Computed values

[PBEsol] cubic Co₁₆Fe₃RuZr₄ in P4̄3m, #215: magnetic moment = 1.23 μB per atom
[HSEsol] tetragonal FeLaMnSi₂ in I4̄m2, #119: magnetic moment = 1.36 μB per atom
[MVS] monoclinic CoFeNi₁₀Pd₄ in C2/m, #12: magnetic moment = 0.84 μB per atom
[WC] Co5NiGa6 in Cmmm, (010) surface, 12.0 Å film: magnetic moment = 0.00 μB per atom
[optPBE-vdW] WRu2Si, (110) film, about 8 Å thick (on the ordered crystal's own axes), with Fe for the outermost Ru: magnetic moment = 0.31 μB per atom
[AM05] (101)-oriented tetragonal Co₂CuPt₃ surface in P4/mmm, #123, film 5.2 angstroms in thickness: magnetic moment = 0.83 μB per atom
[PBEsol] tetragonal MnSiSr in P4/nmm, #129: magnetic moment = 0.65 μB per atom
[LDA] (112̄0)-oriented rhombohedral Co₃IrNi surface in R3m, #160, film 5.1 angstroms in thickness: magnetic moment = 1.19 μB per atom
[PBEsol] Co4ZnGa3 in P4/mmm, (110) surface, 8.0 Å film: magnetic moment = 0.16 μB per atom
[r2SCAN] (100)-oriented tetragonal CoGaMn surface in I4mm, #107, film 7.4 angstroms in thickness: magnetic moment = 1.71 μB per atom
[r2SCAN] FeIr2Pd in R3m, (11-20) surface, 8.1 Å film: magnetic moment = 0.78 μB per atom
[HSE06] (100)-oriented monoclinic Co₂Ni₈Zn surface in C2/m, #12, film 18.2 angstroms in thickness (remark: doubtful: the run may have ended in a false, metastable or unconverged electronic or spin state): magnetic moment = 0.93 μB per atom
[LDA] BaMnFeP2 in I-4m2 (remark: doubtful): magnetic moment = 0.26 μB per atom
[PBEsol] (100)-oriented tetragonal AgAu₂Mn surface in I4̄m2, #119, film 6.0 angstroms in thickness: magnetic moment = 1.08 μB per atom
[HSE06] (101̄1)-oriented hexagonal MnSn surface in P6/mmm, #191, film 7.4 angstroms in thickness: magnetic moment = 1.90 μB per atom
[r2SCAN+D3(BJ)] monoclinic Hf₃S₁₀V₂ in C2/m, #12, sheet, number of layers: 1: magnetic moment = 0.13 μB per atom